Simulation summary

With DFT-r2SCAN, we obtain for substitutional Al at the Si site near the interface between SiO2 and the polar faces of 4H-SiC (1.3 Å into the amorphous SiO2 from interface 2, the C face, (000-1), of 4H-SiC against SiO2, at a site bonded to 1 C + 3 O, Fermi level at the VBM of 4H-SiC, against fcc Al and Si) (remark: one site in one model; not checked against measurements) a formation energy (charge +1) of 2.41 eV, a formation energy (charge 0) of 1.94 eV and a formation energy (charge -1) of 2.02 eV.
Calculations on Rh(MeCp) adsorbed on Rh(211) precovered with 5.6 O per nm² (1.07 nm² cell) with RPBE//rev-vdW-DF2 (remark: the same calculation in rev-vdW-DF2 missed its lab check on clean surfaces; the search may have missed a lower arrangement of the layer) yield a formation energy (against Rh(s), CH4(g) and H2(g)) of 6.79 eV.